First-principles data

[r2SCAN+rVV10] trigonal Bi1 Mo1 S3 (P3̄, trigonal): calculated density = 5.92 g/cm³, energy above the lowest-energy combination of other phases = 74 meV atom⁻¹, E_coh per atom = 4.23 eV per atom, DOS(EF) = 0.12 per eV per atom
[r2SCAN] tetragonal Al2 O6 W1 (P4₂/mnm, tetragonal): calculated density = 6.41 g/cm³, energy above the lowest-energy combination of other phases = 11 meV atom⁻¹, E_coh per atom = 6.42 eV per atom